At the CCSD(T)//PBE0-D3(BJ) level, the gas-phase reaction Mg(NMe2)2 → MgH(NMe2) + MeN=CH2 (remark: not checked against measurements; the saddle lies below the separated products) shows a ΔH‡ (298 K), one step of 123.5 kJ mol⁻¹.